Calculated properties

(0001) surface of fluorinated α-Al₂O₃, 15.3 F atoms/nm², ligand transfer F* + AlH(CH3)2 → H* + AlF(CH3)2, which hands H to a top Al atom (originally bonded to 3 O and 3 F), 1.37 nm² cell by r²SCAN+rVV10 => bond length of the newly formed H–Al bond in the product state 1.66 Å